First-principles data

* reaction Ru(EtCp)(dmpd)* + O* → Ru(CH3C(CH)CHC(CH2)CH3)(EtCp)* + OH* on Ru(0001), dmpd: 2,4-dimethylpentadienyl: harmonic transition-state theory on optB88-vdW//rev-vdW-DF2 (remark: the same calculation in rev-vdW-DF2 missed its lab check on barriers; an adsorbed state has a lower form, perhaps behind a barrier) log10 of the site-normalized forward rate constant in s⁻¹ at unit coverages, 200 °C 2.4, log10 of the site-normalized forward rate constant in s⁻¹ at unit coverages, 300 °C 4.3, log10 of the site-normalized forward rate constant in s⁻¹ at unit coverages, 400 °C 5.6
* SiOH(a) → OH(a) + Si(a) on the Mo(111) facet: harmonic transition-state theory on RPBE//rev-vdW-DF2 log10 of the rate constant of the forward reaction in s⁻¹ at 200 °C 11.4, log10 of the rate constant of the forward reaction in s⁻¹ at 300 °C 11.7, log10 of the rate constant of the forward reaction in s⁻¹ at 400 °C 11.9, log₁₀(k_−1/s⁻¹), reverse step, per site with θ = 1 for each reacting adsorbate, T = 300 °C 7.4